Simulation summary

vacuum-separated Hf$_{0.5}$Zr$_{0.5}$O$_{2}$ (111) slab containing 6 cation layers and constructed from the monoclinic structure (space group P21/c), Hf and Zr in alternate planes, bare, doped with 1 Si for Hf per 49 Å² cell, dopants in the second cation layer / r2SCAN+rVV10 (remark: not checked against measurements) / mean change on doping in the bond vectors of cation layer 1 (counted from the face near the dopants) 0.30 Å / mean change on doping in the bond vectors of cation layer 2 (counted from the face near the dopants) 0.35 Å / mean change on doping in the bond vectors of cation layer 3 (counted from the face near the dopants) 0.13 Å / mean change on doping in the bond vectors of cation layer 4 (counted from the face near the dopants) 0.05 Å / mean change on doping in the bond vectors of cation layer 5 (counted from the face near the dopants) 0.03 Å / mean change on doping in the bond vectors of cation layer 6 (counted from the face near the dopants) 0.01 Å